First-principles data

Calculations on F on O's site next to interstitial F in monoclinic ZrO2 (space group P21/c) (charge -1, spin 1/2, on the O site with 3 Zr at a mean 2.09 Å, about C1 symmetry, nucleus: Zr with 7 O at 2.05 to 2.21 Å, 4.08 Å from the atom with the most spin) with r²SCAN on HSE06 geometries (remark: hardly checked against measurements for such a metal; the orbital term is left out, and may be large; the isotropic part lacks core polarization; in a test radical the isotropic part was over 25% off the all-electron value) yield an axial ⁹¹Zr hyperfine coupling b (A∥ = a + 2b) of 0.65 MHz.